Calculations on a surface Ti atom (bonded to H and 7 Si, and to C and Al of the adsorbate; 0.1 Å above the adsorbate-free surface's top heavy atom) beside intact adsorbed AlMe2(OiPr) on bare, unpassivated (001) surface of the C54 polymorph of TiSi2 (coverage 0.64 per nm²) with RPBE ΔSCF on r2SCAN+rVV10 geometries (remark: its lab check passed, but had no case like this; the thin slab distorts; the surface is metastable, as it has a lower form; its calibration, in a metal, may not carry over; a bond of the surface opens) yield a Ti 2p3/2 binding energy (referenced to the Fermi level, calibrated to one measured line) of 453.90 eV.